Computed values

| compound | case | theory | remark | energy of molecular adsorption, with negative values meaning bound [eV] |
|---|---|---|---|---|
| bare Ru(0001) | butylphosphonic acid adsorbed, 1.01 nm² cell | optB88-vdW//r2SCAN+rVV10 | not checked against measurements | -1.57 |